Ta(NtBu)(NEt2)3 adsorbed on fluorinated rutile TiO2(110), with 5.2 terminal F and 5.2 bridging F per nm², coverage 0.65 per nm², intact / r2SCAN+rVV10 (remark: the gap nearly closes, so it's sensitive to the cell and method; the surface is metastable, as it has a lower form) / closest bonding distance of adsorbate Ta to surface F 2.70 Å / largest adsorption-induced change in Ta-N bond length 0.123 Å / largest adsorption-induced change in C-N bond length -0.015 Å